crystal; symmetry; functional; result
SrCaZnP2; Cmc21; DFT-r2SCAN; "largest Pockels coefficient 3.87 pm/V; largest n3r 85.4 pm/V; largest n3r over the permittivity along the field 5.47 pm/V"
BiRhS; P213; DFT-r2SCAN; "largest Pockels coefficient 1.81 pm/V; largest n3r 220 pm/V; largest n3r over the permittivity along the field 6.84 pm/V; refractive index 4.953"
tetragonal LaYZn2As2O2; P4mm; DFT-r2SCAN; "largest Pockels coefficient 1.70 pm/V; largest n3r 33.2 pm/V; largest n3r over the permittivity along the field 1.74 pm/V"
tetragonal La2Cu2O2SeS; P4mm; DFT-r2SCAN; "largest Pockels coefficient 1.69 pm/V; largest n3r 29.2 pm/V; largest n3r over the permittivity along the field 1.34 pm/V"
CuAuGa2O4; P-6m2; DFT-r2SCAN; "largest Pockels coefficient 0.11 pm/V; largest n3r 2.16 pm/V; largest n3r over the permittivity along the field 0.17 pm/V"
orthorhombic strontium calcium tungsten nitride (SrCa2WN4); Pmn21; DFT-r2SCAN; "largest Pockels coefficient 3.21 pm/V; largest n3r 32.6 pm/V; largest n3r over the permittivity along the field 2.84 pm/V"
rhombohedral MoTeSe; R3m; r2SCAN and r2SCAN+rVV10; "largest Pockels coefficient 2.61 pm/V; largest n3r 57.3 pm/V; largest n3r over the permittivity along the field 7.17 pm/V"
orthorhombic bismuth tantalum oxide (BiTaO4); Pnc2; DFT-r2SCAN; "largest Pockels coefficient 11.7 pm/V; largest n3r 148 pm/V; largest n3r over the permittivity along the field 5.04 pm/V"